Calculated properties

When NiSi2 (Fm-3m) is calculated with r2SCAN, the highest phonon frequency is 423 cm-1, the mean phonon frequency is 283 cm-1, the Debye temperature of the mean phonon frequency is 544 K, the widest phonon gap is 0 cm-1, the zero point energy is 52.7 meV/atom and the isochoric specific heat at 298 K is 0.553 J/(g K).

When B1 Mg1 O4 Y1 (Pnma) is calculated with r2SCAN, the highest phonon frequency is 1376 cm-1, the highest longitudinal phonon frequency at gamma is 1376 cm-1, the mean phonon frequency is 465 cm-1, the Debye temperature of the mean phonon frequency is 893 K, the widest phonon gap is 254 cm-1 and the zero point energy is 86.6 meV/atom.